Computed values

Crystal  Symmetry  Method  Mean distance from Zn to its 10 nearest neighbours [Å]
orthorhombic Y6Rh4Zn5Au  Amm2, No. 38  r2SCAN meta-GGA  2.994